DFT results

Q: What does HSE06 hybrid DFT give for a Nb3AgO8(011) slab in Ibam, #72 (O-terminated, with O and 2 O beneath, from the bulk band edges)?
A: The ionization potential is 7.98 eV.

Q: What does r2SCAN meta-GGA give for an excess electron self-trapped as a small polaron in platinum pernitride in Pa-3, #205 (remark: no self-trapped carrier was found)?
A: The trapping energy is 0.00 eV.

Task: estimate the PBE0 result for C on N's site next to a vacancy of N in BN in F-43m (remark: C_N–v_N can rearrange into a lower defect).
Answer: transition level above valence band (+2/+1) 1.55 eV, transition level above valence band (+1/0) 1.79 eV, transition level above valence band (0/-1) 5.68 eV and transition level above valence band (-1/-2) 5.69 eV

Q: What does HSE06 hybrid DFT give for a stannite-type CFTSe(110) slab (terminated by a half-occupied layer of Se, with FeSnSe2 beneath, from the bulk band edges)?
A: The ionization potential is 5.57 eV.

Task: estimate the r2SCAN meta-GGA result for the (111) surface of Ba2Mn2As2O in C2/m (ending in Mn over Ba).
Answer: moment within spheres of topmost atoms (Mn) 3.62 μB

Task: estimate the r2SCAN meta-GGA result for the (0001) surface of La11Mn3C18 in R-3 (ending in La over La9Mn3C18, from the bulk band edges).
Answer: electron affinity 2.65 eV

Task: estimate the r2SCAN meta-GGA result for the (100) surface of L10 MnPd in P4/mmm (ending in half a plane of Mn over Pd).
Answer: work function 3.66 eV

Q: What does r2SCAN meta-GGA give for a SrVO6P(001) slab in P21/c, #14 (O-terminated, with Sr beneath, from the bulk band edges)?
A: The electron affinity is 4.83 eV.